Calculated properties

Task: estimate the r2SCAN meta-GGA result for tetragonal Cu3VO4 (copper(I) vanadate) [I-42m, no. 121].
Answer: mean atomic volume 11.5 Å³/atom

Task: estimate the LDA (VWN) result for PtPdGe2Si2 [R-3m].
Answer: DOS within ~0.2 eV of E_F 0.368 states/eV per atom

Q: What does PET-OMat-S (machine-learned potential) give for NiAg4Al5 [P3m1] (-1% biaxial strain in the (0001) plane)?
A: The strain energy per atom is 1.387 meV atom⁻¹ and the average in-plane stress (tensile positive) is -1.393 GPa.

Task: estimate the HSE06 hybrid DFT result for Mo3Ru2Ni [P-6m2] (remark: doubtful: the reference from which the result counts may be unsound).
Answer: ΔH_f 0.19 eV per atom

Task: estimate the HSE06 hybrid DFT result for tetragonal Rb2CdGeSe4 [I-4, no. 82] (I-4 configuration, 100% heteroatomic pairs).
Answer: unit-cell parameter a 7.707 Å, unit-cell parameter c 8.893 Å, density 4.224 g/cm³ and average nearest-neighbour interatomic distance 2.688 Å

Task: estimate the DFT (PBEsol) result for tetragonal Np2Pt2Sn [P4/mbm, no. 127].
Answer: net magnetic moment μ 1.46 μB per atom

Q: What does PET-OMat-S (machine-learned potential) give for tetragonal Ni9AuSn2 [P4/mmm, no. 123]?
A: The stiffness matrix element C44 is 87.35 GPa, the isotropic Poisson ratio (VRH) is 0.328, the longitudinal acoustic velocity (polycrystalline average) is 4.948 km s⁻¹, the polycrystalline transverse sound velocity is 2.505 km s⁻¹ and the θ_D from elastic constants is 357.5 K.

Task: estimate the PET-MAD-S 1.6 (machine-learned potential) result for monoclinic Mg2AgAu3Cu10 [Cm, no. 8].
Answer: ΔH_f 0.00 eV per atom

Q: What does DFT (PBEsol) give for tetragonal La5Cd2Sn [I4/mcm, no. 140]?
A: The DOS within ~0.4 eV of E_F is 1.256 states/eV per atom.

Task: estimate the r2SCAN meta-GGA result for monoclinic Zr6B3N2 [C2/m, no. 12].
Answer: DOS within ~0.4 eV of E_F 0.383 states/eV per atom

Task: estimate the BEEF-vdW result for tetragonal HfPdCu [I4mm, no. 107].
Answer: ΔH_f -0.51 eV per atom

Q: What does DFT (PBEsol) give for trigonal CSi5 [P-3m1, no. 164]?
A: The calculated E_gap is 0.00 eV.

Task: estimate the vdW-DF2 result for Cs2TlBr3 [Immm] (remark: doubtful).
Answer: electron effective mass 0.63 m_0

Q: What does r2SCAN+rVV10 give for monoclinic HfMo2SnS8 [P2/m, no. 10] (under an applied pressure of 4 GPa)?
A: The mean atomic volume is 18.7 Å³/atom.

Task: estimate the r2SCAN meta-GGA result for YIn2Ga2N5 [Immm].
Answer: hole eff. mass (directional harmonic avg.) 0.513 m_0

Task: estimate the HSE12s+SOC result for fergusonite lutetium niobate (+2% uniaxial deformation along [010], cell otherwise fixed).
Answer: calculated min. direct gap 5.736 eV, hole eff. mass (directional harmonic avg.) 1.684 m_0, strain energy per atom 3.518 meV atom⁻¹ and applied uniaxial stress (σ > 0 for tension) 4.666 GPa